DFT results

YAgTi₂O₆ [No. 31]; DFT-PBEsol (remark: doubtful); m_e* 1.17 mₑ
K₂TaNbO₆ [No. 6], -1.5% biaxial strain parallel to (001); DFT-PBE (remark: doubtful); m_e* 0.39 mₑ
SbCl3, sheet; DFT-PBE; m_e* 0.73 mₑ
cubic perovskite LaAlO₃, +2.4% biaxial strain parallel to (001), zero out-of-plane strain; DFT-PBE; m_e* 0.57 mₑ
TiSn3S8 [R-3m]; PW91; m_e* 0.60 mₑ
Cr2FeCoO6 [R3]; DFT-r2SCAN (remark: doubtful); m_e* 6.65 mₑ
NaInTe₂ [No. 140]; GLLB-SC; m_e* 0.26 mₑ
Al₄Te₂SeS [No. 156], keeping the Ga₄Te₂SeS lattice; PBE+D3(BJ); m_e* 0.40 mₑ